HfTiNi2SiGe (Cm) by MS2 (remark: doubtful: it includes the strain energy of another functional's geometry) => E_mix (ref. HfTiNi2Si2 and HfTiNi2Ge2, both R3m) -0.245 meV/atom